{"formula": "In2 Ni4 Y3", "sg": "C2/m", "xc": "r2SCAN", "G-modulus [GPa]": 33.3, "Young's modulus of elasticity [GPa]": 89.3, "Poisson ratio": 0.34, "mass density [g/cm^3]": 6.98, "bulk modulus (K) [GPa]": 90.6, "universal elastic anisotropy index": 0.51}